DFT results

We ran r²SCAN on Pd12Mn3Mo in P4/mmm (at 1.5 GPa) and found that its mean density of states in a window of roughly ±0.4 eV centred on EF is 0.685 states/eV per atom, its near-EF spin polarization is 0.34 % and its largest atomic spin magnetic moment is 4.135 μB.
When InCr4Te8 in F-43m (spins parallel) is calculated with r²SCAN, the mean density of states in a window of roughly ±0.4 eV centred on EF is 0.308 states/eV per atom, the near-EF spin polarization is 39.44 % and the largest atomic spin magnetic moment is 3.020 μB.
When PtSn2TaS8 in P3m1 is calculated with HSE06, the mean density of states in a window of roughly ±0.4 eV centred on EF is 0.126 states/eV per atom.
When MnZr2S4 in Fd-3m (no spin) is calculated with LDA, the mean density of states in a window of roughly ±0.4 eV centred on EF is 1.162 states/eV per atom.
We ran r²SCAN on RhRu5 in C2/m (-1.2% biaxial strain in the (001) plane) and found that its mean density of states in a window of roughly ±0.4 eV centred on EF is 0.834 states/eV per atom and its direction-averaged in-plane stress σip (positive for tension) is -8.037 GPa.
We ran r²SCAN on La2SbSe in Fd-3m (+1.2% biaxial strain in the (001) plane) and found that its mean density of states in a window of roughly ±0.4 eV centred on EF is 0.458 states/eV per atom, its elastic strain energy is 4.413 meV/atom and its direction-averaged in-plane stress σip (positive for tension) is 1.787 GPa.
We ran WC on SnMgS2 in Pmmm and found that its mean density of states in a window of roughly ±0.4 eV centred on EF is 0.069 states/eV per atom.
We ran v2-sregTM on Sn2AuPt9 in P4/mmm and found that its mean density of states in a window of roughly ±0.4 eV centred on EF is 0.781 states/eV per atom.
When W2Sc2BC2 in P1 is calculated with r2SCAN+SOC, the mean density of states in a window of roughly ±0.4 eV centred on EF is 0.398 states/eV per atom.
We ran optB88-vdW on IrLa2O5 in I4/m (-1.6% biaxial strain in the (100) plane) and found that its mean density of states in a window of roughly ±0.4 eV centred on EF is 0.581 states/eV per atom.
We ran r²SCAN on Co6Fe5Mn in Cmmm and found that its mean density of states in a window of roughly ±0.4 eV centred on EF is 0.843 states/eV per atom, its near-EF spin polarization is -64.33 % and its largest atomic spin magnetic moment is 3.144 μB.
We ran r²SCAN on V5Ba5O14 in P-3m1 (+0.5% biaxial strain in the (0001) plane) and found that its mean density of states in a window of roughly ±0.4 eV centred on EF is 0.267 states/eV per atom, its near-EF spin polarization is 96.63 % and its largest atomic spin magnetic moment is 2.021 μB.
We ran r²SCAN on ZnIrFe2 in Cmmm (spins parallel) (remark: doubtful: it relaxed to a cell whose proportions differ from the given one's by over 8%) and found that its mean density of states in a window of roughly ±0.4 eV centred on EF is 0.565 states/eV per atom, its near-EF spin polarization is -30.04 % and its largest atomic spin magnetic moment is 3.079 μB.
We ran BLYP on Al4NiCo5Ti2 in I4/mmm and found that its mean density of states in a window of roughly ±0.4 eV centred on EF is 0.675 states/eV per atom.
We ran rev-vdW-DF2 on OI2 in I41/amd (at 0.5 GPa) and found that its mean density of states in a window of roughly ±0.4 eV centred on EF is 0.686 states/eV per atom.
We ran GGA-PBEsol on Ba2CoZnN2 in Pmmm and found that its mean density of states in a window of roughly ±0.4 eV centred on EF is 0.352 states/eV per atom and its largest atomic spin magnetic moment is 0.646 μB.